{"formula": "Ba3GeO5", "sg": "R3m", "xc": "r²SCAN shifted to the HSE06 gap", "refractive index at long wavelengths": 1.82, "electronic permittivity": 3.30, "refractive index at 589 nm": 1.85, "birefringence at long wavelengths": 0.005, "birefringence at 589 nm": 0.005, "Abbe number": 38, "lab value": "Ba3GeO5 (tetragonal): refractive index = 1.91 (at 589 nm, greatest principal value)"}
{"formula": "HgMnAl4Se8", "sg": "P-4, tetragonal", "xc": "r²SCAN+rVV10 shifted to the HSE06 gap", "refractive index at long wavelengths": 2.43, "electronic permittivity": 5.88, "refractive index at 589 nm": 2.58, "birefringence at long wavelengths": 0.030, "birefringence at 589 nm": 0.040, "onset of direct absorption at 1 per μm [eV]": 2.80}
{"formula": "NaLiAg2Cl4", "sg": "Pmn21, orthorhombic", "xc": "r²SCAN+rVV10 shifted to the HSE06 gap", "refractive index at long wavelengths": 1.87, "electronic permittivity": 3.50, "refractive index at 589 nm": 1.91, "birefringence at long wavelengths": 0.011, "birefringence at 589 nm": 0.012, "Abbe number": 32}
{"formula": "Na3Cd2CoO6", "sg": "C2/m", "xc": "r²SCAN+U shifted to the HSE06 gap", "refractive index at long wavelengths": 4.55, "electronic permittivity": 20.7, "refractive index at 589 nm": 1.99, "birefringence at long wavelengths": 4.151, "birefringence at 589 nm": 1.416, "onset of direct absorption at 1 per μm [eV]": 0.61}